According to DFT-r2SCAN, Ga4Ni2Co (space group #139) has a C11 of 208 GPa, a C12 of 110 GPa, a C13 of 132 GPa, a C33 of 189 GPa, a C44 of 99.0 GPa and a C66 of 89.2 GPa.

According to r²SCAN+U, Mg3ZnV8O16 (space group C2) has a C11 of 250 GPa, a C12 of 146 GPa, a C13 of 140 GPa, a C22 of 249 GPa, a C23 of 146 GPa and a C33 of 251 GPa.

According to r²SCAN+rVV10, CdAs2 (cadmium diarsenide) (space group #14) has a C44 of 11.9 GPa, a C55 of 23.9 GPa, a C66 of 28.5 GPa, a C15 of -1.4 GPa, a C25 of 4.4 GPa and a C35 of 0.9 GPa.

At the DFT-r2SCAN level, Rb2KScF6 (space group P21/c) shows a C11 of 53.0 GPa, a C12 of 35.5 GPa, a C13 of 29.2 GPa, a C22 of 51.5 GPa, a C23 of 23.0 GPa and a C33 of 67.0 GPa.